Computed values

r²SCAN with half a core hole predicts that an O atom (neighbours In at 2.07 Å (which has 5 O), In at 2.19 Å (6 O), In at 2.29 Å (6 O), In at 2.40 Å (6 O)) in a-In-Zn-O (cation ratio In:Zn = 2:1) (melt-quench model no. 5, without defects, 1 eV smearing, energy calibration from the experimental ZnO peak position) (remark: such values missed their lab check; a learned potential made the glass) has an O K-edge absorption onset at a cross section of 0.25 Mb of 530.45 eV, an O K-edge XAS centroid (528–548 eV) of 538.22 eV, a location of the 1st of 3 maxima in the O K-edge absorption cross-section of 532.7 eV, a hν at the 2nd of 3 O K-edge absorption maxima of 537.9 eV and a hν at O K-edge XAS peak 3 of 3 of 539.8 eV.